Crystal	Space group	System	Theory	Remark	Result
Sn1 Ta3	Pm-3n	ruthenium replacing tin, 1 in 8	optPBE-vdW	doubtful: it includes the strain energy of another functional's geometry	energy of substitution -0.6 eV
ScBN2	C2/m	(001) surface, 9.8 Å film	rev-vdW-DF2	-	electronic DOS in a window of about ±0.2 eV centered on the Fermi energy 0.115 states/eV per atom
As4 Ga3 In5 P4	Cm	ruthenium replacing gallium (site 2 of 3), 1 in 6	TM	doubtful: the moment doesn't fit the electron count, so bands are partly filled on this k-mesh	total magnetic moment per cell 0.778 μ_B; largest local magnetic moment (spin contribution) 0.377 μ_B
I2 O7 Ti1	Cmc2_1	selenium replacing oxygen (site 1 of 4), 1 in 28	DD-RSH-CAM	-	calculated maximum bandgap in the neighbourhood of the Fermi energy 2.960 eV; calculated HOMO-LUMO gap 2.960 eV
Al3 Pt5	Pbam	arsenic replacing aluminum (next to 2 Al and 10 Pt), 1 in 12	DFT (r2SCAN)	-	energy of substitution 3.0 eV
(11-20)-oriented Au1 Y3 Zn2 surface	P-3m1	10.0 Å film	mBEEF	doubtful: it includes the strain energy of another functional's geometry	γ_surf 1.0 J m⁻²
Fe1 Mo4 Nb5	P4/mmm	-	DFT-PBEsol	-	calculated energy gap 0.0 eV
CaSO4 (calcium sulfate)	I4_1/a	strontium replacing calcium, 1 in 8	B3LYP	-	calculated maximum bandgap in the neighbourhood of the Fermi energy 8.494 eV; calculated HOMO-LUMO gap 8.494 eV
Ag2 Au6 Ga2 Sb1	Cm	-	DFT (r2SCAN)	doubtful: it relaxed to a cell whose proportions differ from the given one's by over 8%	electronic DOS in a window of about ±0.4 eV centered on the Fermi energy 0.303 states/eV per atom; highest Γ-point phonon frequency of the simulation cell 181.7 cm^-1; energy of mixing ΔE_mix (reference states: Au8Ga2Sb and Ag8Ga2Sb, both in space group C2/m) -26.72 meV per atom
Al1 Ga1 Se3	R3c	neutral antisite gallium on the aluminum sublattice, 30-atom cell, from the pure elements	hybrid DFT (HSE06)	doubtful: it includes the strain energy of another functional's geometry	formation energy E_f 1.1 eV
(1 0 0)-oriented Ag1 S1 Sb1 surface	Pnma	12.3 Å film	DFT-PBEsol	-	calculated energy gap 0.2 eV
AlBiTaNbO8	P2	-	MACE-MPA-0+D3(BJ) (machine-learned potential)	-	ΔEf -2.6 eV atom⁻¹
Al4 Ba1 Ca1 O8	Pm	-	rigid-ion Morse (force field)	-	atomic volume 11 Å3/atom
Hg1 S1 Te1 Zn1	P-4m2	aluminum replacing mercury, 12.5% Al	WC	-	calculated HOMO-LUMO gap 0.000 eV
(10-10)-oriented Al1 Ga2 Sb3 surface	P6_3mc	7.5 Å film	TM	-	electron affinity 4.0 eV
Pd1 Sb1 Sr1	I4_1md	lanthanum replacing strontium, 1 in 10	PET-OMat-S (machine-learned potential)	-	energy of substitution -0.7 eV
C1 N3 Nb2 Ta6	P2/m	neutral tantalum vacancy (site 2 of 3), 24-atom cell, from the pure elements	r2SCAN+D3(BJ)-ATM	-	formation energy E_f 2.7 eV
Mn4 Sb3 Sn1	P-6m2	neutral antimony vacancy (site 1 of 2), 32-atom cell	DFT-PBEsol	-	electronic DOS in a window of about ±0.4 eV centered on the Fermi energy 0.767 states/eV per atom; spin polarization around the Fermi energy -31.41 %; total magnetic moment per cell 46.62 μ_B; largest local magnetic moment (spin contribution) 3.184 μ_B
BaSe3	Pc	neutral Se vacancy (site 2 of 3), 32-atom cell, Se-rich	DFT-PBEsol	-	formation energy E_f 0.6 eV
(0 1 0)-oriented Rh1 Y6 Zn5 surface	Cmmm	7.4 Å film	HISS	doubtful: it includes the strain energy of another functional's geometry	γ_surf 1.3 J m⁻²
Co2 Ga2 Ir1 Mn2 Ni1	P-4m2	copper replacing cobalt (site 1 of 2), 1 in 8	r2SCAN+rVV10	-	energy of substitution 0.5 eV
Ge1 Ir2 La1 P1	Cmme	lead replacing germanium, 1 in 6	DFT (r2SCAN)	-	electronic DOS in a window of about ±0.4 eV centered on the Fermi energy 0.504 states/eV per atom
NaCuF3	Pnma	(100) surface, 11.1 Å film	r2SCAN+D3(BJ)	-	largest local magnetic moment (spin contribution) 0.781 μ_B
(1 1 0)-oriented Ga2 Ge1 S1 surface	I-42d	11.9 Å film	PBEsol+D3	doubtful: it includes the strain energy of another functional's geometry	γ_surf 0.8 J m⁻²